Ti8Al4CN3 in P-3m1, no. 164 was studied in r2SCAN meta-GGA, where its absorption of a small sphere in water (400 to 700 nm) equals 14 μm²/μm³ and its absorption of a small sphere in water (700 to 1350 nm) equals 6.3 μm²/μm³. Within r2SCAN meta-GGA, MgPd5P2 in Immm is found to have an absorption of a small sphere in water (400 to 700 nm) of 24 μm²/μm³ and an absorption of a small sphere in water (700 to 1350 nm) of 6.6 μm²/μm³. KIrCl6 in F-43m, no. 216 was studied in r²SCAN+rVV10, where its absorption of a small sphere in water (400 to 700 nm) equals 2.6 μm²/μm³ and its absorption of a small sphere in water (700 to 1350 nm) equals 11 μm²/μm³. Within r2SCAN meta-GGA, Ba2In3Sn2 in C2/m is found to have an absorption of a small sphere in water (400 to 700 nm) of 13 μm²/μm³ and an absorption of a small sphere in water (700 to 1350 nm) of 4.5 μm²/μm³. Sr2CaAg2 in P4/mbm, no. 127 was studied in r2SCAN meta-GGA, where its absorption of a small sphere in water (400 to 700 nm) equals 49 μm²/μm³ and its absorption of a small sphere in water (700 to 1350 nm) equals 5.1 μm²/μm³. Within r2SCAN meta-GGA, CaGaAl in P-6m2, no. 187 is found to have an absorption of a small sphere in water (400 to 700 nm) of 24 μm²/μm³ and an absorption of a small sphere in water (700 to 1350 nm) of 3.7 μm²/μm³. Within r2SCAN meta-GGA, ZrTiCo2 in P4/mmm, no. 123 is found to have an absorption of a small sphere in water (400 to 700 nm) of 9.4 μm²/μm³ and an absorption of a small sphere in water (700 to 1350 nm) of 6.5 μm²/μm³. YNiRuB2 in I-4m2 was studied in r2SCAN meta-GGA, where its absorption of a small sphere in water (400 to 700 nm) equals 16 μm²/μm³ and its absorption of a small sphere in water (700 to 1350 nm) equals 6.9 μm²/μm³. ScMoRh6 in P4/mmm, no. 123 was studied in r2SCAN meta-GGA, where its absorption of a small sphere in water (400 to 700 nm) equals 7.9 μm²/μm³ and its absorption of a small sphere in water (700 to 1350 nm) equals 2.2 μm²/μm³. Within r2SCAN meta-GGA, NbRh6Zn5 in Cmmm, no. 65 is found to have an absorption of a small sphere in water (400 to 700 nm) of 11 μm²/μm³ and an absorption of a small sphere in water (700 to 1350 nm) of 5.2 μm²/μm³. Within r2SCAN meta-GGA, LuIr3B2 in P6/mmm, no. 191 is found to have an absorption of a small sphere in water (400 to 700 nm) of 15 μm²/μm³ and an absorption of a small sphere in water (700 to 1350 nm) of 4.9 μm²/μm³. LaTa4O12 in Im-3m, no. 229 was studied in r2SCAN meta-GGA, where its absorption of a small sphere in water (400 to 700 nm) equals 0.55 μm²/μm³ and its absorption of a small sphere in water (700 to 1350 nm) equals 2.1 μm²/μm³. Ag4Au5Al in P4/mmm, no. 123 was studied in r2SCAN meta-GGA, where its absorption of a small sphere in water (400 to 700 nm) equals 27 μm²/μm³ and its absorption of a small sphere in water (700 to 1350 nm) equals 2.0 μm²/μm³. Within r2SCAN meta-GGA, IrSn3Ge in C2/m, no. 12 is found to have an absorption of a small sphere in water (400 to 700 nm) of 9.5 μm²/μm³ and an absorption of a small sphere in water (700 to 1350 nm) of 3.4 μm²/μm³. ZrTaNb in Imma, no. 74 was studied in r2SCAN meta-GGA, where its absorption of a small sphere in water (400 to 700 nm) equals 9.5 μm²/μm³ and its absorption of a small sphere in water (700 to 1350 nm) equals 4.5 μm²/μm³. Within r2SCAN meta-GGA, Hf4SiC2Sb in P-6m2 is found to have an absorption of a small sphere in water (400 to 700 nm) of 15 μm²/μm³ and an absorption of a small sphere in water (700 to 1350 nm) of 6.4 μm²/μm³. Within r2SCAN meta-GGA, HfZrCo2 in P4/mmm is found to have an absorption of a small sphere in water (400 to 700 nm) of 10 μm²/μm³ and an absorption of a small sphere in water (700 to 1350 nm) of 7.7 μm²/μm³. Within r2SCAN meta-GGA, Rb3Hg4F12 in Im-3 is found to have an absorption of a small sphere in water (400 to 700 nm) of 0.83 μm²/μm³ and an absorption of a small sphere in water (700 to 1350 nm) of 5.3 μm²/μm³. YbSe2 in P4/nmm, no. 129 was studied in r2SCAN meta-GGA, where its absorption of a small sphere in water (400 to 700 nm) equals 38 μm²/μm³ and its absorption of a small sphere in water (700 to 1350 nm) equals 3.6 μm²/μm³. Within r2SCAN meta-GGA, MgTaRhIr in I-4m2, no. 119 is found to have an absorption of a small sphere in water (400 to 700 nm) of 11 μm²/μm³ and an absorption of a small sphere in water (700 to 1350 nm) of 4.6 μm²/μm³. Y4RhS3 in Cmmm, no. 65 was studied in r2SCAN meta-GGA, where its absorption of a small sphere in water (400 to 700 nm) equals 19 μm²/μm³ and its absorption of a small sphere in water (700 to 1350 nm) equals 15 μm²/μm³. Within r2SCAN meta-GGA, YRhSi in P4/nmm, no. 129 is found to have an absorption of a small sphere in water (400 to 700 nm) of 18 μm²/μm³ and an absorption of a small sphere in water (700 to 1350 nm) of 5.9 μm²/μm³. Within r2SCAN meta-GGA, Ca3LaIn2 in Pmc2_1, no. 26 is found to have an absorption of a small sphere in water (400 to 700 nm) of 27 μm²/μm³ and an absorption of a small sphere in water (700 to 1350 nm) of 5.8 μm²/μm³. HoPt2In in P6_3/mmc, no. 194 was studied in r2SCAN meta-GGA, where its absorption of a small sphere in water (400 to 700 nm) equals 22 μm²/μm³ and its absorption of a small sphere in water (700 to 1350 nm) equals 5.8 μm²/μm³.